With PBEsol on HSE06 geometries, we obtain for N on O's site next to a vacancy of O in HfO2 (Pca21) (charge 0, spin 1/2, on the O site with 3 Hf at a mean 2.10 Å and the O site with 4 Hf at a mean 2.18 Å, about C1 symmetry, nucleus: Hf with 6 O at 2.06 to 2.26 Å and 1 N at 2.14 Å, 6.39 Å from the atom with the most spin) (remark: hardly checked against measurements for such a metal; the electron may be partly the host's own; the orbital term is left out, and may be large; the isotropic part lacks core polarization) a ¹⁷⁷Hf isotropic hyperfine parameter a_iso of 28.7 MHz and a dipolar ¹⁷⁷Hf hyperfine coupling constant T (A∥ = a_iso + 2T) of 0.89 MHz. Calculations on a vacancy of O next to a vacancy of Zr in HfZrO4 (Pc) (polar orthorhombic phase, Hf and Zr in alternate (001) planes, charge -3, spin 1/2, on the O site with 1 Hf and 2 Zr at a mean 2.11 Å, about C1 symmetry, nucleus: Hf with 7 O at 2.04 to 2.25 Å, 6.07 Å from the atom with the most spin) with DD-PBE0 on HSE06 geometries (remark: the isotropic part lacks core polarization) yield a ¹⁷⁷Hf isotropic hyperfine parameter a_iso of 9.90 MHz and a dipolar ¹⁷⁷Hf hyperfine coupling constant T (A∥ = a_iso + 2T) of 0.26 MHz.